Calculated properties

| crystal | symmetry | method | result |
|---|---|---|---|
| V4FeRh | P4/mmm | r2SCAN meta-GGA | d_NN(V–Fe) 2.55 Å; shortest V–V distance 2.57 Å; d_NN(V–Rh) 2.62 Å |
| Na2AmIO6 | #148 | r2SCAN meta-GGA | d_NN(I–O) 1.89 Å; d_NN(Am–O) 2.32 Å; d_NN(Na–O) 2.36 Å |
| Y2RhGe2 | #12 | r2SCAN meta-GGA | d_NN(Rh–Ge) 2.48 Å; d_NN(Y–Ge) 2.99 Å |
| Ca2RhIrSb2 | #72 | r2SCAN meta-GGA | d_NN(Rh–Sb) 2.68 Å; d_NN(Ir–Sb) 2.70 Å; d_NN(Ca–Ir) 3.11 Å |
| K2C4O2S2·2H2O | #14 | r2SCAN+rVV10 | d_NN(H–O) 0.97 Å; d_NN(C–O) 1.24 Å; shortest C–C distance 1.46 Å; d_NN(C–S) 1.67 Å; d_NN(K–O) 2.66 Å |
| cobalt(II) oxide | #166 | r2SCAN+U | d_NN(Co–O) 2.13 Å |
| LiAgPa2O6 | R3 | r2SCAN meta-GGA | d_NN(Li–O) 2.07 Å; d_NN(Pa–O) 2.18 Å; d_NN(Ag–O) 2.25 Å |
| Pd3ZnB | Cc | r2SCAN meta-GGA | d_NN(Pd–B) 2.07 Å; d_NN(Pd–Zn) 2.53 Å |
| CuTa2F12 | #2 | r2SCAN+U+rVV10 | d_NN(Ta–F) 1.84 Å; d_NN(Cu–F) 1.89 Å |
| Lu6CoBr10 | P-1 | r2SCAN+rVV10 | d_NN(Lu–Co) 2.44 Å; d_NN(Lu–Br) 2.73 Å |
| Cs2AgAuCl6 | #225 | r2SCAN+rVV10 | d_NN(Au–Cl) 2.53 Å; d_NN(Ag–Cl) 2.58 Å; d_NN(Cs–Cl) 3.61 Å |
| ordered Hg0.5Zn0.5Te | #160 | r2SCAN+rVV10 | d_NN(Zn–Te) 2.63 Å; d_NN(Hg–Te) 2.79 Å |
| Sc3MnGa3 | #12 | r2SCAN meta-GGA | d_NN(Mn–Ga) 2.45 Å; shortest Ga–Ga distance 2.53 Å; d_NN(Sc–Ga) 2.85 Å |
| K2SnP2O7 | #14 | r2SCAN meta-GGA | d_NN(P–O) 1.49 Å; d_NN(Sn–O) 2.13 Å; d_NN(K–O) 2.62 Å |
| K3CeSc2S6 | #12 | r2SCAN meta-GGA | d_NN(Sc–S) 2.64 Å; d_NN(Ce–S) 2.83 Å; d_NN(K–S) 3.08 Å |
| Ag3Al | Imm2 | r2SCAN meta-GGA | d_NN(Ag–Al) 2.74 Å |
| Sr3Sc2O5Cl2 | I4/mmm | r2SCAN meta-GGA | d_NN(Sc–O) 1.97 Å; d_NN(Sr–O) 2.55 Å; d_NN(Sc–Cl) 2.88 Å |
| ZnAlB | #156 | r2SCAN meta-GGA | shortest B–B distance 1.74 Å; d_NN(Al–B) 2.07 Å; shortest Zn–Zn distance 2.62 Å |
| Pd7In5 | #12 | r2SCAN meta-GGA | d_NN(Pd–In) 2.60 Å |
| WFe2Ni | #123 | r2SCAN meta-GGA | shortest Fe–Fe distance 2.55 Å; d_NN(W–Ni) 2.55 Å |
| EuGa2Te4 | #66 | r2SCAN+rVV10 | d_NN(Ga–Te) 2.62 Å; d_NN(Eu–Te) 3.40 Å |
| PaSeSBr | #156 | r2SCAN+rVV10 | d_NN(Pa–S) 2.65 Å; d_NN(Pa–Br) 2.75 Å; d_NN(Pa–Se) 2.91 Å |
| ZrHI3 | #46 | r2SCAN+rVV10 | d_NN(Zr–H) 1.92 Å; d_NN(Zr–I) 2.74 Å; d_NN(H–I) 2.89 Å |
| HgIn2NpCl6 | #146 | r2SCAN+U | d_NN(Np–Cl) 2.62 Å; d_NN(In–Cl) 3.06 Å; d_NN(Hg–In) 3.47 Å |